Simulation summary

compound	symmetry	theory	shear modulus [GPa]	elastic modulus (E) [GPa]
orthorhombic RhLa2Si	Amm2, no. 38	r2SCAN meta-GGA	14	38
V4SiC2	Cmcm	DFT (PBEsol)	126	324
ScInS3	I41md	r2SCAN meta-GGA	25	66
monoclinic SrLi3P2	C2/m, no. 12	r2SCAN meta-GGA	34	82
Nb6InAl	Pm-3	r2SCAN meta-GGA	37	104
Zr5GeSb3	P63/mcm	r²SCAN+rVV10	73	184
orthorhombic WInO4	Cmmm, no. 65	r2SCAN meta-GGA	90	238
Sc2ZrN3	Immm	r2SCAN meta-GGA	176	421
orthorhombic VMnCuO4	Cmcm, no. 63	r²SCAN+U+rVV10	43	117
orthorhombic Co5Fe2Ti	Pbam, no. 55	r2SCAN meta-GGA	79	207
tetragonal Pt8Tc	I4/mmm, no. 139	r2SCAN meta-GGA	79	217
ZrTaN	P4/nmm	r2SCAN meta-GGA	104	271
MgTi3O6	R-3	r²SCAN+U	90	225
tetragonal Bi2AlIn	I-42d, no. 122	DFT (PBEsol)	19	49
monoclinic TiCr2Se4	C2/m, no. 12	r2SCAN meta-GGA	44	110
TiGa31Sb24As8	P1	r²SCAN+rVV10	34	86
monoclinic SnAg2K2Se4	P2/c, no. 13	r²SCAN+rVV10	11	30
tetragonal Ga2MgTe4	I-4, no. 82	r2SCAN meta-GGA	17	42
monoclinic CuBaBr3	P21/c, no. 14	r²SCAN+rVV10	10	27
tetragonal GaFe3Li4O8	P-4m2, no. 115	r²SCAN+U+rVV10	94	233
NbCd8Zn7Si16P32	I-4	r2SCAN meta-GGA	46	118
triclinic CrAu8Cs8I15Br8	P1, no. 1	r²SCAN+rVV10	7	18
orthorhombic FeSr2O3	Immm, no. 71	r2SCAN meta-GGA	58	147
tetragonal CuFe47Ge16	I4/mmm, no. 139	r2SCAN meta-GGA	75	195
NaWO3	Pm-3m	r2SCAN meta-GGA	114	294
tetragonal Ga4Co3Fe	P4/mmm, no. 123	r2SCAN meta-GGA	85	216
orthorhombic Rh5Ni5Nd2	Pmmm, no. 47	r2SCAN meta-GGA	79	205
Pd2Bi	I4/mmm	r2SCAN meta-GGA	22	63
Ca7Sn16NbO32	Cm	r2SCAN meta-GGA	38	99
monoclinic Ga2Ca3O6	P21/c, no. 14	r2SCAN meta-GGA	35	93
Ag(SO2)(AsF6)	P21/c	r2SCAN meta-GGA	5	14
monoclinic Sn7FeBa24O40	C2, no. 5	r2SCAN meta-GGA	29	73